diffusion Monte Carlo on cohesion (with LDA's fixed nodes, against r²SCAN+rVV10) gives trigonal Se [P3121] a diffusion Monte Carlo correction to the cohesive energy of -0.26 eV atom⁻¹. r²SCAN+rVV10 gives RaSbO<sub>2</sub>Br [No. 63] a volumetric mass density of 6.58 g/cc, a decomposition energy ΔE<sub>d</sub> (compound minus competing phases) of -56 meV per atom and a crystal binding energy relative to isolated atoms of 4.52 eV atom⁻¹. the RPA on formation and cohesion (on r²SCAN's orbitals) predicts that LiRb₂SbCl₆ [#225] has a formation energy in the random phase approximation of -1.71 eV atom⁻¹. DFT (r2SCAN) predicts that VCo2Pt [R-3m] has a site magnetic moment (max.) of 1.65 μ_B, a saturation magnetisation μ_0M_s of 0.26 T and an absolute value of the spin polarization at E<sub>F</sub> of 57 %. DFT (r2SCAN) gives florenskyite (TiFeP) a volumetric mass density of 5.93 g/cc, a decomposition energy ΔE<sub>d</sub> (compound minus competing phases) of 16 meV per atom, a crystal binding energy relative to isolated atoms of 5.23 eV atom⁻¹ and a density of states at the Fermi level of 0.58 per eV per atom. DFT (r2SCAN) predicts that the Mg<sub>2</sub>ZnP<sub>2</sub> (10-12) surface [No. 156] has a surface formation energy of 0.73 J/m². DFT (r2SCAN) gives the (11-21) surface of YPd2B [P6222] a surface formation energy of 1.71 J/m². DFT (r2SCAN) gives LiNiSn [No. 62] a shear modulus μ of 28 GPa and an E-modulus of 71 GPa.